| compound | space group | theory | remark | result |
|---|---|---|---|---|
| CaCu4Tl | F-43m | DFT (r2SCAN) | - | softest optical mode frequency at q = 0 (negative if unstable) 87.23 cm-1 |
| niobium tetratelluride (NbTe4) | P4/mcc | DFT-PBEsol | - | bulk modulus B 39 GPa |
| IrSnSe4 | C2/m | optB86b-vdW | doubtful: it includes the strain energy of another functional's geometry | E_f -0.31 eV atom⁻¹ |
| MgIr2Sn2 | P-3m1 | DFT-PBEsol | - | resistivity ρ at 300 K 15.0 μΩ-cm |